B2GP-PLYP-D3(BJ)//ωB97X-D3(BJ) predicts that the electron-induced loss of a singly charged iodine cation from gas-phase GeH$_{2}$I$_{2}$ leaving neutral GeH$_{2}$I and 2 free electrons (remark: not checked against measurements) has a thermodynamic threshold (T = 0 K) of 13.00 eV.